| crystal | space group | system | theory | remark | result |
|---|---|---|---|---|---|
| an extra Re atom in amorphous ZrB2 | - | relaxed from the largest voids, mean over sites | PBEsol on r2SCAN geometries | not checked against measurements; a learned potential made the glass | incorporation energy with respect to bulk Re 0.04 eV |
| an extra Ti atom in amorphous Ga2O3 | - | charge +4, Fermi level at mid-gap, mean over cells' lowest sites | r2SCAN | not checked against measurements; a learned potential made the glass | incorporation energy with respect to bulk Ti -6.81 eV; solution energy referenced to the isolated Ti atom -11.45 eV |
| AlTiN₂ | No. 141 | Os-on-N substitution, an ordered alloy | r2SCAN | not checked against measurements | solution energy of Os relative to bulk Os and N₂ 10.36 eV |
| TiTaN2 | I41/amd | O trapped at a vacancy of N, O next to 3 Ta and 3 Ti and 2 N, including the vacancy's formation, O taken from O2 gas, removed N referred to the pure element | r2SCAN | not checked against measurements; the real crystal is probably full of vacancies, unlike this ideal one | dissolution energy neglecting zero-point vibrations -1.47 eV; ZPE-corrected solution energy -1.46 eV |
| iridium oxide (IrO₂) | No. 136 | Bi-on-O substitution | optB86b-vdW on r2SCAN geometries | not checked against measurements | solution energy of Bi relative to bulk Bi and O₂ 8.66 eV |
| amorphous La2Si2O7 | - | one triplet O2 molecule, at one cell's lowest site, centred 2.32 Å from the nearest atom of the undisturbed glass, closest contact O to O 2.76 Å | rev-vdW-DF2 on r2SCAN+rVV10 geometries | not checked against measurements; a learned potential made the glass; bonds of the glass change; the search can miss sites where the gas takes an electron or reacts | solution energy E_sol (gas-phase reference, negative = bound) 0.15 eV |
| titanium trialuminide (TiAl₃) | No. 139 | interstitial S atom, most stable site, S next to 2 Ti and 4 Al, S taken from H2S with release of H2 | r2SCAN+rVV10 on rescaled r2SCAN geometries | not checked against measurements | dissolution energy neglecting zero-point vibrations 2.07 eV; solution energy with zero-point vibrational energy (ZPVE) evaluated at the r2SCAN level 2.00 eV |
| zirconium diboride (ZrB₂) | No. 191 | Pd-on-B substitution | optB86b-vdW on r2SCAN geometries | not checked against measurements; may not be converged with the cell's size | dissolution energy of Pd with elemental bulk Pd and B as reference states 3.97 eV |